First-principles data

With ωB97X-D3(BJ), we obtain for the TS for gas-phase protolytic ligand exchange between MoF₅ and CH₃CH(CH₃)OH forming Mo(CH₃CH(CH₃)O)F₄ with release of HF (reaction path with 2S+1 = 2) a r_H–F (forming bond) of 1.11 Å and a Mayer bond order (MBO) of the H–F bond being formed of 0.55.
Calculations on the NbF₅ + CH₃SH → Nb(CH₃S)F₄ + HF TS (protolysis, gas phase) (on the singlet potential energy surface) with ωB97X-D3(BJ) yield a r_H–F (forming bond) of 1.15 Å and a Mayer bond order (MBO) of the H–F bond being formed of 0.46.
With ωB97X-D3(BJ), we obtain for the transition state of the gas-phase protolysis Mo(CH3O)2F4 + CH3OH → Mo(CH3O)3F3 + HF (singlet path) a r_H–F (forming bond) of 1.11 Å and a Mayer bond order (MBO) of the H–F bond being formed of 0.55.
With ωB97X-D3(BJ), we obtain for the product-side complex in the gas-phase protolytic ligand exchange GaF₃ + HBr → GaBrF₂ + HF (total electron spin 0) a r_H–F (bond formed during the reaction) of 0.95 Å and a MBO(H–F) for the bond formed during the reaction of 0.88.
Calculations on the reactant complex (RC) of the protolysis NbH₃F₂(g) + H₂(g) → NbH₄F(g) + HF(g) (total electron spin 0) with ωB97X-D3(BJ) yield a r_H–F (bond formed during the reaction) of 2.70 Å and a MBO(H–F) for the bond formed during the reaction of 0.00.
Calculations on the gas-phase silylation RuOF4 + SiH2Cl2 → RuO(SiHCl2)F3 + HF with ωB97X-D3(BJ) yield a newly formed H–F bond distance in product 2 of 0.93 Å and a Mayer bond order of the new H-F bond in the second product of 0.97.
Calculations on the TS for gas-phase protolytic ligand exchange between IrF₆ and CH₃C(O)OH forming Ir(CH₃C(O)O)F₅ with release of HF (on the quartet potential energy surface) with ωB97X-D3(BJ) yield a r_H–F (forming bond) of 0.95 Å and a Mayer bond order (MBO) of the H–F bond being formed of 0.90.